Q: What does rev-vdW-DF2 give for CH2OH adsorbed on Rh(211) precovered with 9.4 CO per nm² (1.07 nm² cell)?
A: The shortest C–Rh bond length between adsorbate and surface is 2.15 Å, the shortest O–Rh bond length between adsorbate and surface is 2.17 Å, the longest C-H bond length in the adsorbate is 1.10 Å, the C–O bond length in the adsorbate is 1.43 Å and the O–H bond length in the adsorbate is 0.99 Å.